Calculated properties

Task: estimate the HSE06 at r²SCAN's lattice result for C on Si's site next to Cl on C's site in 4H-SiC [P63mc] (4H polytype, charge +3, Cs symmetry).
Answer: mean C–C distance (defect C to 3 neighbours) 1.524 angstrom